orthorhombic ThFe2Co3 (Cmmm, No. 65), (221) surface plane by r²SCAN -> surface energy per unit area 1.96 J/m^2
tetragonal Al2SeO6 (P42/mnm, No. 136), (210) surface plane by r²SCAN (remark: may be polar) -> surface energy per unit area 1.51 J/m^2
cubic Hf6Ni8Be15 (Fm-3m, No. 225), (331) surface plane, no spin by PBEsol -> surface energy per unit area 2.68 J/m^2
triclinic Au3(NO2)4(NO3)16As (P-1, No. 2), (110) surface plane by r²SCAN+rVV10 -> surface energy per unit area 0.18 J/m^2
orthorhombic MnCoGe, (101) surface plane by r²SCAN -> surface energy per unit area 1.44 J/m^2
cubic Ba2YPaO6 (Fm-3m, No. 225), (100) surface plane by r²SCAN -> surface energy per unit area 0.94 J/m^2
C16 Zr2Ni, (001) surface plane, no spin by r²SCAN+rVV10 -> surface energy per unit area 2.20 J/m^2
triclinic PrZr6Sb7O24 (P1, No. 1), (01-2) surface plane by r²SCAN -> surface energy per unit area 0.96 J/m^2
monoclinic InVO4 (C2/m), (110) surface by r²SCAN -> surface energy per unit area 0.46 J/m^2
cubic Ca6GeO8 (Fm-3m, No. 225), (311) surface plane by r²SCAN -> surface energy per unit area 1.31 J/m^2
tetragonal Fe8Ga (I4/mmm, No. 139), (100) surface plane by r²SCAN -> surface energy per unit area 2.23 J/m^2
nevskite (BiSe) (P-3m1, No. 164), (0001) surface plane by r²SCAN+rVV10 -> surface energy per unit area 0.15 J/m^2
LaZn2Al2 (I4/mmm), (100) surface by r²SCAN -> surface energy per unit area 1.29 J/m^2
hexagonal MgZnSn (P63mc, No. 186), (11-21) surface plane by r²SCAN -> surface energy per unit area 0.74 J/m^2
B2 NdZn, (211) surface plane by r²SCAN (remark: perhaps lowered by a distortion) -> surface energy per unit area 1.04 J/m^2
stannite-type Cu2ZnSnS4, (112) surface plane by r²SCAN+rVV10 (remark: may be polar) -> surface energy per unit area 0.66 J/m^2